## YCo3B2 (space group P6/mmm)
DFT-PBE results
theoretical density: 7.315 g cm⁻³
mean distance to the closest neighbouring atom: 2.219 Å
unit-cell parameter a: 5.006 Å
c-axis lattice parameter: 3.005 Å
average of the 20 shortest interatomic distances from the Y site: 2.919 Å
lab value: a = 5.033 Å (298 K)

## Hf2Ta3NbC6 (space group Cm)
DFT-PBE results
theoretical density: 12.68 g cm⁻³
mean distance to the closest neighbouring atom: 2.240 Å
unit-cell parameter a: 13.94 Å
cell length b: 3.206 Å
c-axis lattice parameter: 6.414 Å
β (conventional cell): 103.3 degrees

## Sc2AlGaO6 (space group R3)
DFT-PBE results
theoretical density: 4.393 g cm⁻³
mean distance to the closest neighbouring atom: 1.975 Å
unit-cell parameter a: 5.158 Å
c-axis lattice parameter: 13.91 Å
average of the 6 shortest interatomic distances from the Sc site: 2.130 Å

## NaCoO2 (space group C2/m)
DFT-PBE results
theoretical density: 4.472 g cm⁻³
mean distance to the closest neighbouring atom: 2.003 Å
unit-cell parameter a: 5.667 Å
cell length b: 2.842 Å
c-axis lattice parameter: 5.739 Å
β (conventional cell): 113.8 degrees

## TaVCN (space group P4/mmm)
DFT-r2SCAN results
theoretical density: 10.74 g cm⁻³
mean distance to the closest neighbouring atom: 2.139 Å
unit-cell parameter a: 3.025 Å
c-axis lattice parameter: 4.359 Å
average of the 6 shortest interatomic distances from the V site: 2.153 Å

## LaFeAl2O6 (space group R32)
DFT-PBE results
remark: not the ground state
theoretical density: 5.485 g cm⁻³
mean distance to the closest neighbouring atom: 1.965 Å
unit-cell parameter a: 5.239 Å
c-axis lattice parameter: 13.17 Å
average of the 3 shortest interatomic distances from the Fe site: 2.004 Å

## CaTaO3 (space group I4/mcm)
DFT-PBE results
theoretical density: 7.042 g cm⁻³
mean distance to the closest neighbouring atom: 2.129 Å
unit-cell parameter a: 5.595 Å
c-axis lattice parameter: 8.105 Å
average of the 6 shortest interatomic distances from the Ta site: 2.030 Å

## chloromagnesite (MgCl2)
PBE+D3(BJ) results
theoretical density: 2.383 g cm⁻³
mean distance to the closest neighbouring atom: 2.501 Å
unit-cell parameter a: 3.617 Å
c-axis lattice parameter: 17.57 Å
shortest interatomic distance involving Mg: 2.501 Å
lab value: density 2.325 g/cm³ (298 K), a = 3.632, c = 17.795 Å

## ordered AlAs0.5P0.5 (space group P3m1)
DFT-PBE results
theoretical density: 2.995 g cm⁻³
mean distance to the closest neighbouring atom: 2.412 Å
unit-cell parameter a: 3.964 Å
c-axis lattice parameter: 6.512 Å
average of the 4 shortest interatomic distances from the P site: 2.406 Å

## NbVN2 (space group P-62m)
DFT-PBEsol results
theoretical density: 7.448 g cm⁻³
mean distance to the closest neighbouring atom: 2.126 Å
unit-cell parameter a: 4.918 Å
c-axis lattice parameter: 5.489 Å

## Nb3WS8 (space group Imm2)
PBE+D3(BJ) results
theoretical density: 5.405 g cm⁻³
mean distance to the closest neighbouring atom: 2.440 Å
unit-cell parameter a: 3.265 Å
cell length b: 23.91 Å
c-axis lattice parameter: 5.659 Å
average of the 6 shortest interatomic distances from the Nb site: 2.458 Å

## CdAl (space group R-3m)
DFT-PBE results
theoretical density: 5.811 g cm⁻³
mean distance to the closest neighbouring atom: 2.995 Å
unit-cell parameter a: 2.995 Å
c-axis lattice parameter: 15.38 Å
average of the 12 shortest interatomic distances from the Cd site: 3.044 Å

## Ga (space group R-3m)
DFT-r2SCAN results
theoretical density: 5.344 g cm⁻³
mean distance to the closest neighbouring atom: 2.517 Å
unit-cell parameter a: 6.981 Å
c-axis lattice parameter: 18.48 Å
average Ga-site bond length (first coordination sphere): 2.630 Å
lab value: Ga (complex, Cmce): density 5.91 g/cm³ (298 K)

## PbGe5Si10 (space group P1)
DFT-PBEsol results
theoretical density: 4.055 g cm⁻³
mean distance to the closest neighbouring atom: 2.379 Å
unit-cell parameter a: 6.840 Å
cell length b: 7.897 Å
c-axis lattice parameter: 7.897 Å
average of the 4 shortest interatomic distances from the Pb site: 2.588 Å

## PbSi3C3Sn (space group P3m1)
rev-vdW-DF2 results
theoretical density: 6.067 g cm⁻³
mean distance to the closest neighbouring atom: 2.064 Å
unit-cell parameter a: 3.137 Å
c-axis lattice parameter: 14.33 Å
average Pb-site bond length (first coordination sphere): 2.811 Å

## Ru2WVO8 (space group Cmmm)
DFT-r2SCAN results
theoretical density: 7.489 g cm⁻³
mean distance to the closest neighbouring atom: 1.925 Å
unit-cell parameter a: 6.647 Å
cell length b: 6.671 Å
c-axis lattice parameter: 5.650 Å
average of the 6 shortest interatomic distances from the Ru site: 2.009 Å